DFT (r2SCAN) gives a (10-11) slab of CdAs2O6 (cadmium metaarsenate) (P-31m, trigonal) a surface energy γ of 0.91 J m⁻². r²SCAN+rVV10 predicts that Mn2PbO6 (P-31m, trigonal) has a density of 7.19 g/cm³, an energy relative to the most stable decomposition products of -31 meV/atom and a cohesive energy of 4.77 eV/atom. DFT (r2SCAN) gives Ir13Co5Mn2 (Cm, monoclinic) an enthalpy of formation of -0.06 eV/atom. DFT (r2SCAN) gives the (101) surface of Nb3Co2NiSi3 (Pnma) a workfunction of 3.97 eV.